Q: What does HSE06 on r2SCAN geometries give for an O atom (bonded to 2 Ga and 1 Zn; to 2 Ga and 2 Zn without the defect; 2.22 Å from the defect) at an O vacancy (charge +2; the missing O was bonded to 2 Ga and 1 Zn; nearest metals Ga at 2.2 Å, Zn at 2.5 Å, Ga at 2.9 Å, Ga at 3.0 Å and Ga at 3.2 Å) in amorphous phase of In-Ga-Zn-O with 1:4:1 cation stoichiometry (remark: such values missed their lab check; a learned potential made the glass; includes a lasting rearrangement of the glass)?
A: The electric quadrupole coupling constant C_Q of the O-17 nucleus is 6.32 MHz.

Q: What does HSE06 give for substitutional bismuth adjacent to substitutional sulfur in silicon (net spin moment: 0 μB for charge +1, 1 μB for charge 0) (remark: it has rearranged away from the named sites; from an extrapolated curve; such barriers missed their lab check, and real ones can be far lower)?
A: The classical electron capture barrier at charge +1 from the configuration coordinate diagram is 0.04 eV.

Q: What does transition-state theory with Eckart tunneling on ωB97M-V//ωB97X-D3(BJ) give for the gas-phase abstraction Al(CH$_{3}$CH(CH$_{3}$)O)(CH$_{3}$)$_{2}$ + CF$_{3}$ → Al(CH$_{3}$C(CH$_{3}$)O)(CH$_{3}$)$_{2}$ + CHF$_{3}$?
A: The common logarithm of the limiting high-pressure reaction probability per collision at 100 °C is -6.6, the common logarithm of the limiting high-pressure reaction probability per collision at 200 °C is -6.4, the common logarithm of the limiting high-pressure reaction probability per collision at 300 °C is -6.3 and the common logarithm of the limiting high-pressure reaction probability per collision at 400 °C is -6.2.

Q: What does LAK on r2SCAN geometries give for an O atom (bonded to 3 Ga at 1.81 to 2.01 Å) in amorphous phase of In-Ga-Zn-O with 1:2:1 cation stoichiometry (sample 5, generated by quenching, no defect introduced) (remark: such values missed their lab check; a learned potential made the glass)?
A: The electric quadrupole coupling constant C_Q of the O-17 nucleus is 5.15 MHz.

Q: What does r²SCAN give for polar orthorhombic (Pca21) HfO$_{2}$ with Ca on 3.12% of the cation sites and Mo on 3.12% of the cation sites (no applied stress, Hf$_{30}$CaMoO$_{64}$ quasirandom supercell (one configuration), homogeneous reversal via polar-spacer layer interchange) (remark: the same calculation in r2SCAN+rVV10 missed its lab check; another path to the same state is lower; real films switch at far lower fields)?
A: The intrinsic switching field from the maximum slope of the energy path, forward is 17.6 MV/cm and the backward-switching intrinsic E$_{c}$, from the steepest gradient of the energy–polarization path is 12.6 MV/cm.

Q: What does r²SCAN give for an O atom (bonded to 1 In and 2 Ga; 3.40 Å from the defect) at an O vacancy (charge 0; the missing O was bonded to 3 In; nearest metals In at 1.9 Å, In at 2.0 Å, In at 2.6 Å, Ga at 2.7 Å and Ga at 3.2 Å) in amorphous phase of In-Ga-Zn-O with 2:1:3 cation stoichiometry (remark: not checked against measurements; a learned potential made the glass; with the core hole its sign may differ)?
A: The O 1s binding energy shift without final-state effects, relative to the O average in the defect-free film is -0.07 eV and the ΔE$_{B}$(O 1s, initial state) with respect to the same site in the defect-free cell is 0.04 eV.

Q: What does harmonic transition-state theory on rev-vdW-DF2 give for the reaction SiCl$_{4}$* → SiCl$_{3}$* + Cl* on Si-terminated TaSi$_{2}$(10$\bar{1}$2) precovered with 6.5 CH$_{3}$ per nm² (supercell area of 1.53 nm²) (remark: this method missed its lab check on clean surfaces' barriers; the surface itself rearranges; the barrier may be too low, as DFT didn't follow the whole path; may be too fast, as any rise to the separated fragments isn't counted)?
A: The log10 of the forward rate coefficient in s⁻¹ at 200 °C is 5.6, the log10 of the forward rate coefficient in s⁻¹ at 300 °C is 7.0, the log10 of the forward rate coefficient in s⁻¹ at 400 °C is 7.9 and the decadic logarithm of the reactive sticking coefficient at 300 °C in the absence of blocking by the layer is -6.0.

Q: What does RPBE ΔSCF on r2SCAN+rVV10 geometries give for a C atom (in C4H12NSi; bonded to 3 H and Si, and to Ta of the surface) of reacted SiMe2(NMe2)2 (split into C4H12NSi (on Ta), C2H5N (on Ta) and H (on Ta)) on Ta(110) (clean surface) (surface coverage 0.81 nm⁻²) (remark: its lab check passed, but had no case like this; other products may be lower)?
A: The C 1s binding energy (referenced to the Fermi level, calibrated to one measured line) is 284.05 eV.

Q: What does HSE06 give for a substitutional fluorine impurity at the oxygen site adjacent to a substitutional nitrogen impurity at the oxygen site in hexagonal lanthanum oxide (charge -1, spin 1/2, on the O site with 6 La at a mean 2.73 Å and the O site with 4 La at a mean 2.39 Å, about Cs symmetry, nucleus: La with 6 O at 2.37 to 2.97 Å and 1 N at 2.40 Å, 3.82 Å from the atom with the most spin) (remark: hardly checked against measurements for such a metal; this charge is never the stable one; the defect's images may have set the spin's place; the orbital term is left out, and may be large; the isotropic part lacks core polarization)?
A: The ¹³⁹La A-tensor principal component (smallest in magnitude) is 4.07 MHz, the intermediate-magnitude principal value of the HFC tensor A(¹³⁹La) is -12.1 MHz and the eigenvalue of the ¹³⁹La hyperfine interaction tensor with the largest absolute value is -13.8 MHz.

Q: What does r2SCAN+rVV10 give for wurtzite Al0.75Sc0.25N with Zn on 2.08% of the cation sites and Zr on 2.08% of the cation sites (stress-free, one quasi-random Al34Sc12ZrZnN48 cell, lowest unconstrained path found for polarization reversal in 48 formula units) (remark: not checked against measurements)?
A: The polarization switching barrier is 73.0 meV per formula unit.

Q: What does PBEsol ΔSCF on r2SCAN+rVV10 geometries give for an I atom (bonded to Si, and to Zr of the surface; accepting 2 H bonds from O) of intact adsorbed SiH2I2 on hydroxylated monoclinic ZrO2(-111), with 4.5 bridging OH per nm² (coverage 0.75 per nm²) (remark: its lab check passed, but had no case like this; at best metastable, as a reacted form is lower; a bond of the surface opens)?
A: The I 3d5/2 binding energy (referenced to the vacuum level of the adsorbate-free surface, calibrated to one measured line) is 623.71 eV.

Task: estimate the rev-vdW-DF2 result for the bond-breaking step that turns adsorbed SiCl$_{2}$F into adsorbed SiCl$_{2}$ plus fluorine adatom on Si/Ti-terminated Ti$_{5}$Si$_{3}$(0001) (remark: this method missed its lab check; the program warned about an electronic state; the barrier may be too low, as DFT didn't follow the whole path).
Answer: energy barrier for the surface reaction from the adsorbed initial state 0.72 eV

Q: What does r2SCAN with HSE06 band edges + a hydrogenic model with r2SCAN's band mass give for interstitial sodium in zinc-blende ZnS (remark: a lower state may be missing; the host's gap may be too narrow)?
A: The (+/0) charge transition level above the VBM is 3.34 eV and the (+/0) charge transition level below the CBM is 0.04 eV.

Task: estimate the transition-state theory with Eckart tunneling on r2SCAN-D4//ωB97X-D3(BJ) result for the gas-phase conversion of W(OH)2Cl3 to W(OH)3Cl2 via protonolysis by H2O with release of HCl (remark: the same calculation in ωB97M-V missed its lab check on rates; strong spin-orbit coupling is left out).
Answer: base-10 logarithm of the limiting high-pressure rate constant k$_{∞}$ in cm³ molecule⁻¹ s⁻¹ at 100 °C -13.9, base-10 logarithm of the limiting high-pressure rate constant k$_{∞}$ in cm³ molecule⁻¹ s⁻¹ at 200 °C -13.9, base-10 logarithm of the limiting high-pressure rate constant k$_{∞}$ in cm³ molecule⁻¹ s⁻¹ at 300 °C -13.8 and base-10 logarithm of the limiting high-pressure rate constant k$_{∞}$ in cm³ molecule⁻¹ s⁻¹ at 400 °C -13.8

Task: estimate the binary-encounter-Bethe (BEB) theory on G0W0 levels//ωB97X-D3(BJ) result for gaseous Mo(CO)5(PF3) (name: pentacarbonyl(trifluorophosphine)molybdenum) (remark: not checked against measurements).
Answer: electron-impact ionisation rate coefficient for Maxwellian electrons at kT = 2 eV 8e-16 m³/s, electron-impact ionisation rate coefficient for Maxwellian electrons at kT = 3 eV 5.1e-15 m³/s, electron-impact ionisation rate coefficient for Maxwellian electrons at kT = 5 eV 2.9e-14 m³/s and electron-impact ionisation rate coefficient for Maxwellian electrons at kT = 10 eV 1.6e-13 m³/s

Task: estimate the r2SCAN on an unrelaxed geometry taken from a crystal result for gaseous Os(C10H14)(acac)2 (C10H14 has SMILES CC1=CCC2C=CCC1C2) (from the P21/c structure with 4 formula units per primitive unit cell, hypothetical, modelled on the Ru analogue's crystal packing).
Answer: energy of the S = 1 state relative to the S = 0 state 214 kJ/mol

Task: estimate the HSE06 on r2SCAN geometries result for heavily sulfur-doped 4H-SiC (P6_3mc) with 1.56% carbon-site substitution (7.6×10²⁰ cm⁻³) (q = 0 dopants repeated periodically, hexagonal site bonded to 4 Si, r2SCAN lattice constants of the undoped host, Cₛ site symmetry, spin-orbit omitted) (remark: not checked against measurements).
Answer: calculated band gap of the pristine host 3.136 eV

Task: estimate the transition-state theory on rev-vdW-DF2//r2SCAN+rVV10 result for the ligand transfer F* + SiCl(CH3)3 → Cl* + SiF(CH3)3, which hands Cl to a top Hf atom (originally bonded to 5 F and 3 O) on fluorinated monoclinic HfO2(-111), with 18.3 F per nm² (1.31 nm² cell) (remark: r2SCAN+rVV10 missed its lab check on barriers; a lower path may exist; a surface atom is also pulled from its site; the starting site has a lower form; the surface is metastable, as it has a lower form).
Answer: base-10 logarithm of the forward rate per unoccupied site in s⁻¹, from the gas at 1 Torr, 150 °C -13.0, base-10 logarithm of the forward rate per unoccupied site in s⁻¹, from the gas at 1 Torr, 250 °C -10.5, base-10 logarithm of the forward rate per unoccupied site in s⁻¹, from the gas at 1 Torr, 350 °C -8.8, log10 of the first-order rate constant in s⁻¹ for reaction of the adsorbed reactant at 150 °C -6.2, log10 of the first-order rate constant in s⁻¹ for reaction of the adsorbed reactant at 250 °C -2.8 and log10 of the first-order rate constant in s⁻¹ for reaction of the adsorbed reactant at 350 °C -0.5

Q: What does r2SCAN+rVV10 give for a free-standing (11-20) film of 4 cation layers cut from α (corundum, R-3c) Ga2O3 (indexed on a 5.0 × 5.0 × 13.4 Å cell, bare) (remark: not checked against measurements)?
A: The mean bond distance from surface O to its 2 nearest-neighbor cations is 1.81 Å, the average Bader charge of 2-fold coordinated surface O is -1.23 e, the mean bond distance from surface O to its 3 nearest-neighbor cations is 1.96 Å, the average Bader charge of 3-fold coordinated surface O is -1.26 e, the mean bond distance from surface O to its 4 nearest-neighbor cations is 2.05 Å and the average Bader charge of 4-fold coordinated surface O is -1.30 e.

Q: What does harmonic transition-state theory on rev-vdW-DF2 give for CoCl$_{2}$* → CoCl* + Cl* on I-precovered, Si-terminated CoSi$_{2}$(111) (6.3 I/nm²) (supercell area of 1.12 nm²) (remark: this method missed its lab check on clean surfaces' barriers; the layer rearranges into a lower form than its reference; the layer has a lower arrangement that the search missed; the saddle has no imaginary mode on a rigid slab; counts from the reactant's rearranged layer; the top may be too high, as its layer is in a higher form than the reactant's)?
A: The log10 of the forward rate coefficient in s⁻¹ at 200 °C is 3.5, the log10 of the forward rate coefficient in s⁻¹ at 300 °C is 5.2 and the log10 of the forward rate coefficient in s⁻¹ at 400 °C is 6.4.

Task: estimate the HSE06 result for interstitial potassium in Ge$_{4}$Se$_{3}$S [P$\bar{1}$, triclinic] (ordered alloy) (remark: this charge state isn't settled).
Answer: r$_{min}$(K–S), charge state q = +1 2.68 Å

Task: estimate the detailed balance with unit sticking on optB88-vdW//rev-vdW-DF2 result for CH3I adsorbed on Sc/Si-terminated ScSi(010) (axes c < a < b) (remark: the same calculation in rev-vdW-DF2 missed its lab check on binding energies).
Answer: log10 of the rate constant for desorption in s⁻¹ at 200 °C 5.2, log10 of the rate constant for desorption in s⁻¹ at 300 °C 6.8 and log10 of the rate constant for desorption in s⁻¹ at 400 °C 7.9

Q: What does HSE06 ΔSCF on r2SCAN+rVV10 geometries give for a C atom (in CH3; bonded to 3 H, and to Ti of the surface) of the adsorbed product of the step InMe3 → InMe2* + Me* on bare rutile TiO2(110) (coverage 0.87 per nm²) (remark: not checked against measurements; the product may have lower forms)?
A: The ΔBE(C 1s) vs. C bonded to 3 H and In in InMe3(g) is -0.71 eV.

Q: What does r²SCAN give for a substitutional tin impurity at the phosphorus site in AlInP$_{2}$ [P$\bar{4}$m2, tetragonal]?
A: The r$_{min}$(Sn–Al), charge state q = -1 is 2.55 Å and the Δr(Sn) from the lattice site, q = -1 is 0.06 Å.

Q: What does LAK on r2SCAN geometries give for a Ga atom (neighbours O at 1.86, 1.89 and 1.91 Å; H at 2.09 Å; nearest metal Zn at 3.07 Å; 2.09 Å from the defect) with the most spin in its sphere at an O vacancy holding one H (charge 0; as H on metal; the missing O was bonded to 2 Ga and 2 Zn; nearest metals Ga at 1.8 Å, Ga at 2.1 Å, Zn at 2.5 Å, Zn at 2.9 Å and Zn at 2.9 Å) in amorphous phase of In-Ga-Zn-O with 1:3:6 cation stoichiometry (remark: a learned potential made the glass; this form is never the stable one in HSE06)?
A: The integrated s spin density within the atom's PAW sphere is 0.078 electrons, the p-electron spin moment of the atom within its PAW sphere is 0.079 electrons and the local d spin magnetization in the PAW sphere is 0.006 electrons.

Q: What does optB86b-vdW on r2SCAN geometries give for a substitutional vanadium impurity at the rhodium site in rhodium aluminide [Pm$\bar{3}$m, cubic] (chemical potentials bounded by the elemental phases or spontaneous vacancy formation, competing compounds not considered) (remark: not checked against measurements)?
A: The defect formation energy of dissolved V, Rh-rich chemical potentials, bulk V reference is 2.04 eV and the defect formation energy of dissolved V, Al-rich chemical potentials, bulk V reference is 0.30 eV.

Q: What does HISS give for a substitutional zinc impurity at the gallium site adjacent to a gallium vacancy in gallium arsenide (net spin moment: 1 μB for charge -1, 0 μB for charge -2) (remark: the same atoms are lower as another defect; the spin is unsure; the pair isn't bound at some charges; such barriers missed their lab check, and real ones can be far lower)?
A: The nonradiative electron capture barrier in the Marcus approximation, charge state -1 before capture is 0.45 eV and the Marcus hole-capture barrier, q = -2 is 0.13 eV.

Task: estimate the CCSD(T) with measured sublimation enthalpies result for the reaction Ir(C2H4)2(acac)(g) + 7 H2O(g) → Ir(s) + 9 CO(g) + 29/2 H2(g) (acac: acetylacetonate).
Answer: heat of reaction at 298 K (ΔH) 9.79 eV

Task: estimate the r2SCAN+rVV10 result for an unsupported (211) nanosheet comprising 5 cationic layers of antipolar Pbca-Hf$_{0.5}$Zr$_{0.5}$O$_{2}$ (4 O replaced (2 F for each) per 90 Å² surface cell per side, layer-by-layer Hf/Zr ordering, indices of the 10.0 × 5.2 × 5.1 Å bulk cell) (remark: not checked against measurements).
Answer: average bond length of 3-fold coordinated O at the surface with the higher vacuum level 2.13 Å, mean net atomic charge from Bader analysis for oxygen bonded to 3 cations at the surface with the higher vacuum energy level -1.30 e, average bond length of 4-fold coordinated O at the surface with the higher vacuum level 2.18 Å and mean net atomic charge from Bader analysis for oxygen bonded to 4 cations at the surface with the higher vacuum energy level -1.34 e

Task: estimate the LAK on r2SCAN geometries result for an O atom (bonded to 2 In and 2 Zn at 1.97 to 2.27 Å) in non-crystalline In-Zn oxide of metal composition In:Zn = 1:3 (sample 5, generated by quenching, no defect introduced) (remark: such values missed their lab check; a learned potential made the glass).
Answer: electric quadrupole coupling constant C_Q of the O-17 nucleus -2.45 MHz

Q: What does RPBE//rev-vdW-DF2 give for I adatom on (CH$_{3}$)$_{3}$CN-precovered (2.4 per nm²), Si-terminated tetragonal MoSi$_{2}$(112) (supercell area of 1.65 nm²) (remark: the same calculation in rev-vdW-DF2 missed its lab check on clean surfaces)?
A: The adsorption energy, with more negative values meaning stronger binding is -1.73 eV.

Task: estimate the r2SCAN+rVV10 on rescaled rev-vdW-DF2 geometries result for a substitutional iridium impurity on a host site 2.3 Å below the stepped (321) face of molybdenum (remark: the same calculation in rev-vdW-DF2 missed its lab check on pure metals).
Answer: E$_{sub}$ (Ir replacing Mo, solid Ir and Mo as references) 0.63 eV and energy of the impurity at this site relative to the same kind of site 4.0 Å deep (negative means more stable here) 0.41 eV